First-principles data

monoclinic ZrO₂ (space group P2₁/c), lanthanum incorporated on the zirconium sublattice adjacent to a hydrogen interstitial, charge -1, spin 1/2, about C1 symmetry, nucleus: Zr with 7 O at 2.09 to 2.27 Å, 3.32 Å from the atom with the most spin by DD-PBE0 on HSE06 geometries (remark: this charge is never the stable one) -> Voronoi spin population of the atom 0.133 electrons
wurtzite AlN (space group P63mc), Hf on Al's site next to a vacancy of Al, charge 0, spin 1, about Cs symmetry, nucleus: Al with 4 N at 1.87 to 1.89 Å, 1.87 Å from the atom with the most spin, mean of 2 alike, the lower in isotropic coupling's size of 2 such by r2SCAN on HSE06 geometries -> Voronoi spin population of the atom -0.002 electrons
A-La₂O₃, cobalt incorporated on the lanthanum sublattice, charge -1, spin 3/2, about C3v symmetry, nucleus: La with 7 O at 2.33 to 2.81 Å, 3.3 Å from the atom with the most spin, mean of 3 alike by DD-PBE0 on HSE06 geometries -> Voronoi spin population of the atom 0.000 electrons
baddeleyite-type HfO₂, titanium incorporated on the hafnium sublattice adjacent to a nitrogen interstitial, charge +2, spin 1/2, about C1 symmetry, nucleus: Ti with 7 O at 1.88 to 2.22 Å and 1 N at 2.59 Å, part of the defect, 2.59 Å from the atom with the most spin by HSE06 -> Voronoi spin population of the atom 0.003 electrons, integrated s spin density inside the atomic PAW sphere 0.001 electrons, atomic d spin population ρd (PAW sphere) 0.002 electrons
alpha-quartz SiO₂, phosphorus incorporated on the silicon sublattice adjacent to zirconium incorporated on the silicon sublattice, charge 0, spin 1/2, about C1 symmetry, nucleus: P with 4 O at 1.58 to 1.73 Å, part of the defect and with the most spin by PBEsol on HSE06 geometries (remark: this charge is never the stable one) -> Voronoi spin population of the atom 0.524 electrons
beta-Ga₂O₃ (space group C2/m), beryllium incorporated on the gallium sublattice adjacent to iron incorporated on the gallium sublattice, charge -1, spin 5/2, on the Ga site with 4 O at a mean 1.84 Å and the Ga site with 6 O at a mean 2.00 Å, about C1 symmetry, nucleus: Fe with 6 O at 1.91 to 2.26 Å, part of the defect and with the most spin by r2SCAN on HSE06 geometries -> Voronoi spin population of the atom 4.177 electrons
cubic Y₂O₃, bismuth incorporated on the yttrium sublattice, charge -1, spin 1/2, on the Y site with 6 O at a mean 2.28 Å, about C3 symmetry, nucleus: Y with 6 O at 2.24 to 2.34 Å, 3.74 Å from the atom with the most spin, mean of 3 alike by r2SCAN on HSE06 geometries (remark: this charge is never the stable one) -> Voronoi spin population of the atom 0.027 electrons
4H-SiC (space group P6₃mc), carbon on the silicon site adjacent to interstitial carbon, 4H polytype, charge -1, spin 1/2, on the quasi-cubic site of Si, about Cs symmetry, nucleus: Si with 4 C at 1.83 to 1.89 Å, 2.67 Å from the atom with the most spin, mean of 2 alike by r2SCAN on HSE06 geometries -> Voronoi spin population of the atom 0.031 electrons
zinc-blende InP (space group F4̄3m), cadmium incorporated on the indium sublattice adjacent to cadmium incorporated on the indium sublattice, charge -1, spin 1/2, about C2v symmetry, nucleus: In with 4 P at 2.54 to 2.57 Å, 4.88 Å from the atom with the most spin, mean of 4 alike by r2SCAN on HSE06 geometries (remark: probably depends on the cell's size) -> Voronoi spin population of the atom -0.001 electrons
α-Ge, substitutional copper, at the measured lattice, charge -2, spin 1/2, about Cs symmetry, nucleus: Ge with 4 Ge at 2.45 to 2.46 Å, 2.46 Å from the atom with the most spin, mean of 2 alike by DD-PBE0 on HSE06 geometries (remark: probably depends on the cell's size; sensitive to the k-mesh) -> Voronoi spin population of the atom 0.028 electrons
ZrHfO₄ (space group Pc), yttrium incorporated on the zirconium sublattice adjacent to an oxygen vacancy, polar orthorhombic phase, Hf and Zr in alternate (001) planes, charge +2, spin 1/2, on the O site with 1 Hf and 2 Zr at a mean 2.11 Å, about C1 symmetry, nucleus: Hf with 7 O at 2.07 to 2.24 Å, 2.11 Å from the atom with the most spin by PBEsol on HSE06 geometries -> Voronoi spin population of the atom -0.005 electrons
c-Si, substitutional bismuth adjacent to a nitrogen interstitial, charge +1, spin 1/2, about Cs symmetry, nucleus: Bi with 4 Si at 2.64 to 2.77 Å, part of the defect, 3.38 Å from the atom with the most spin by PBEsol on HSE06 geometries (remark: sensitive to the k-mesh) -> Voronoi spin population of the atom 0.051 electrons
wurtzite GaN (space group P6₃mc), aluminum incorporated on the gallium sublattice adjacent to iron incorporated on the gallium sublattice, charge 0, spin 5/2, about C1 symmetry, nucleus: Fe with 4 N at 1.96 to 1.97 Å, part of the defect and with the most spin by r2SCAN on HSE06 geometries -> Voronoi spin population of the atom 3.995 electrons
alpha-Al2O3 (space group R-3c), La on Al's site next to Si on Al's site, charge 0, spin 1/2, about C1 symmetry, nucleus: Si with 3 O at 1.69 to 1.72 Å, part of the defect and with the most spin by PBEsol on HSE06 geometries (remark: this charge is never the stable one) -> Voronoi spin population of the atom 0.458 electrons
h-BN (space group P63/mmc), C on N's site next to a vacancy of B, at the measured lattice, charge -1, spin 1/2, about C1 symmetry, nucleus: C with 2 B at 1.56 to 1.69 Å and 1 N at 1.59 Å, part of the defect and with the most spin by r2SCAN on HSE06 geometries (remark: a lower, rearranged state exists) -> Voronoi spin population of the atom 0.613 electrons
zinc-blende SiGe, palladium incorporated on the silicon sublattice, an ordered alloy, charge +1, spin 1/2, about C3v symmetry, nucleus: Pd with 4 Ge at 2.43 to 2.45 Å, part of the defect, 2.43 Å from the atom with the most spin by DD-PBE0 on HSE06 geometries (remark: sensitive to the k-mesh) -> Voronoi spin population of the atom 0.186 electrons